Crystal; Symmetry; Theory; Result
NiRhGa2; P4/mmm; r²SCAN; "reflectivity (450 nm) 43 %; reflectivity (550 nm) 43 %; reflectivity (633 nm) 47 %; reflectivity (650 nm) 48 %"
Zr3Hf4; P63/m; r²SCAN; "width of the photon-energy range with hyperbolic dispersion 0.00 eV; mean interband ε″ (800–2500 nm) 36"
Ag3As; Pm-3m; r²SCAN; "imaginary part of the dielectric constant due to interband transitions at 3 eV 11; imaginary part of the dielectric constant due to interband transitions at 5 eV 5.7"
PdCa2O3; Immm; r²SCAN; heat of formation -2.33 eV/atom
Rb2TlCdBr6; P21/c; r2SCAN+rVV10; "avg. Bader vol. (Rb) 29.4 Å³; avg. Bader vol. (Tl) 23.8 Å³; avg. Bader vol. (Cd) 16.9 Å³; avg. Bader vol. (Br) 39.3 Å³"
PaLa2K3S6; C2/m; r2SCAN+rVV10; magnetization M 0.00 μB/atom
C8H7O9Tb; P-1; r2SCAN+rVV10; "C11 72.5 GPa; C12 19.9 GPa; C13 17.3 GPa; C22 79.8 GPa; C23 45.1 GPa; C33 67.2 GPa"
Cr2Sc2Ge2C; I4/mmm; r²SCAN; "modulus of the chromium nuclear quadrupole coupling e²Qq/h 33.3 MHz; highest ν_NQR(Cr) 16.7 MHz; Ge-site Vzz 1.12 ×10²¹ V/m²; (Vxx − Vyy)/Vzz at the Ge site 0.09; modulus of the germanium nuclear quadrupole coupling e²Qq/h 5.32 MHz; highest ν_NQR(Ge) 0.885 MHz"
InTaO4; Cmmm; HSE06; calculated bandgap energy 4.14 eV
BiLuO4; P21/c; r²SCAN; "occupation n_6p per Bi atom 1.1; band center ε_6p − E_VBM of occupied Bi states -4.02 eV; occupation n_2p per O atom 4.9; band center ε_2p − E_VBM of occupied O states -1.98 eV"
ZnCu2O4; Fd-3m; r²SCAN; "avg. Bader vol. (Cu) 7.5 Å³; avg. Bader vol. (Zn) 10.5 Å³; avg. Bader vol. (O) 11.3 Å³"
Pd5Si; Cm; r²SCAN; atomic volume 14.6 Å³ per atom